Simulation summary

[PET-OMat-S (machine-learned potential)] Tl2CrMnCl6 (space group P4/mmm, no. 123): ΔHf = -1.19 eV per atom
[GLLB-SC] HgIn2S4 (space group I-4), at 2 GPa: calculated band gap Eg = 2.19 eV [experiment: HgIn2S4 (spinel, Fd-3m) at ambient pressure: band gap = 2.0 eV]
[HSE06] ordered RuGe0.75Si0.25 (space group R3, no. 146) (remark: doubtful: the step to a band edge, which was taken from another method's bands, may not hold here): calculated band gap Eg = 0.52 eV
[HSEsol] tetragonal PbTiO3 (space group P4mm), +2.4% uniaxial strain along [100], other dimensions held: calculated lowest direct bandgap = 3.808 eV